DFT results

At the transition-state theory on HSE06-D3(BJ)//r2SCAN+rVV10 level, Si2H6 adsorbed on a-Si$_{3}$N$_{4}$ surface bearing 4.3 NH$_{2}$ groups and 4.3 NH groups per nm² (lateral cell area 1.16 nm², under 10 Pa of gas) (remark: not checked against measurements; one patch of a glass that a learned potential made; the slab has a lower form) shows a log10 of the equilibrium fractional coverage by the intact molecule, ignoring reactions (250 °C) of -6.2. According to transition-state theory on optB88-vdW//r2SCAN+rVV10, (diisopropylamino)silane adsorbed on methylated amorphous SiO$_{2}$ with 2.8 Si-CH$_{3}$/nm² and 1.4 OH/nm² (model of SiOCH) (lateral cell area 1.45 nm², under 10 Pa of gas) (remark: not checked against measurements; one patch of a glass that a learned potential made; the slab may have a lower form) has a log10 of the equilibrium fractional coverage by the intact molecule, ignoring reactions (250 °C) of -6.2. According to transition-state theory on optB88-vdW//r2SCAN+rVV10, MoOCl4 adsorbed on a full inhibitor layer of butanal (bound by butanal → C4H7O* + ½ H2; 5.6 per nm²) on bare TiN(100) (1.78 nm² cell, gas at 10 Pa) (remark: not checked against measurements; each molecule is taken to wait as the bound ion; the adsorbed precursor is ionized, so this holds only at about one per cell; with estimated vibrations) has a log10 of the equilibrium fractional coverage by the intact molecule, ignoring reactions (400 °C) of -0.8. According to transition-state theory on r2SCAN+rVV10, bis(diethylamino)silane adsorbed on bare Ru(0001) slab (lateral cell area 1.57 nm², under 10 Pa of gas) has a log10 of the equilibrium fractional coverage by the intact molecule, ignoring reactions (250 °C) of -0.1. According to transition-state theory on HSE06-D3(BJ)//r2SCAN+rVV10, HfCl4 adsorbed on a full inhibitor layer of acetylacetone (enol) (bound by Hacac + OH* → C5H7O2* + H2O; 2.0 per nm²) on amorphous TiO2 with 4.1 OH per nm² (1.46 nm² cell, gas at 10 Pa) (remark: not checked against measurements; one patch of a glass that a learned potential made; with estimated vibrations) has a log10 of the equilibrium fractional coverage by the intact molecule, ignoring reactions (250 °C) of 0.0. At the transition-state theory on r2SCAN+rVV10 level, bis(ethylcyclopentadienyl)ruthenium adsorbed on a full inhibitor layer of pyrrole (bound by pyrrole → C4H4N* + ½ H2; 4.0 per nm²), less one molecule per cell, on bare Cu(111) slab (lateral cell area 1.48 nm², under 10 Pa of gas) (remark: not checked against measurements; with estimated vibrations) shows a log10 of the equilibrium fractional coverage by the intact molecule, ignoring reactions (250 °C) of -4.5. According to transition-state theory on ωB97M-V//r2SCAN+rVV10, HfCl4 adsorbed on a full inhibitor layer of ethanethiol (bound by EtSH + OH* → C2H5S* + H2O; 3.3 per nm²) on amorphous HfO$_{2}$ surface bearing 6.7 OH groups per nm² (lateral cell area 1.19 nm², under 10 Pa of gas) (remark: not checked against measurements; one patch of a glass that a learned potential made; with estimated vibrations) has a log10 of the equilibrium fractional coverage by the intact molecule, ignoring reactions (250 °C) of 0.0. At the transition-state theory on rev-vdW-DF2//r2SCAN+rVV10 level, (2,4-dimethylpentadienyl)(ethylcyclopentadienyl)ruthenium adsorbed on bare W(110) slab (lateral cell area 1.13 nm², under 10 Pa of gas) (remark: this method missed its lab check on desorption; crowded by its periodic images; the adsorbed molecule has a nearly broken bond) shows a log10 of the equilibrium fractional coverage by the intact molecule, ignoring reactions (250 °C) of 0.0. According to transition-state theory on ωB97M-V//r2SCAN+rVV10, GeCl4 adsorbed on amorphous Si$_{2}$N$_{2}$O surface model with NH$_{2}$, OH and NH groups at respective areal densities of 1.7, 3.4 and 3.4 nm⁻² (lateral cell area 1.18 nm², under 10 Pa of gas) (remark: not checked against measurements; includes a surface proton's move; one patch of a glass that a learned potential made; the slab has a lower form) has a log10 of the equilibrium fractional coverage by the intact molecule, ignoring reactions (250 °C) of -8.1. At the transition-state theory on r2SCAN+rVV10 level, tricarbonyl(trimethylenemethane)ruthenium adsorbed on a full inhibitor layer of pyridine (bound by pyridine → C5H4N* + H*; 3.8 per nm²) on bare (001) face of TiSi$_{2}$ in the C54 structure (Strukturbericht notation) (lateral cell area 1.57 nm², under 10 Pa of gas) (remark: not checked against measurements; the slab has a lower form; with estimated vibrations) shows a log10 of the equilibrium fractional coverage by the intact molecule, ignoring reactions (250 °C) of -7.8. At the transition-state theory on optB88-vdW//r2SCAN+rVV10 level, tricarbonyl(trimethylenemethane)ruthenium adsorbed on a full inhibitor layer of ethanol (bound by EtOH + OH* → C2H5O* + H2O; 4.7 per nm²), less one molecule per cell, on amorphous Ta2O5 with 4.7 OH per nm² (1.27 nm² cell, gas at 10 Pa) (remark: not checked against measurements; one patch of a glass that a learned potential made; the slab has a lower form; with estimated vibrations) shows a log10 of the equilibrium fractional coverage by the intact molecule, ignoring reactions (250 °C) of -6.7. At the transition-state theory on optB88-vdW//r2SCAN+rVV10 level, MoO2Cl2 adsorbed on a full inhibitor layer of hexanethiol (bound by HexSH → C6H13* + S* + ½ H2; 2.6 per nm²), less one molecule per cell, on bare Mo(110) (1.54 nm² cell, gas at 10 Pa) (remark: not checked against measurements; the inhibitors move aside, over an unknown barrier; with estimated vibrations) shows a log10 of the equilibrium fractional coverage by the intact molecule, ignoring reactions (400 °C) of 0.0. At the transition-state theory on HSE06-D3(BJ)//r2SCAN+rVV10 level, dicarbonyl(methylcyclopentadienyl)(nitrosyl)molybdenum adsorbed on a full inhibitor layer of bis(dimethylamino)dimethylsilane (bound by SiMe2(NMe2)2 + H* → SiC4H12N* + C2H7N; 1.8 per nm²), less one molecule per cell, on amorphous Al2O3 with 7.2 OH per nm² (1.11 nm² cell, gas at 10 Pa) (remark: not checked against measurements; one patch of a glass that a learned potential made; the slab has a lower form; with estimated vibrations) shows a log10 of the equilibrium fractional coverage by the intact molecule, ignoring reactions (250 °C) of -5.0.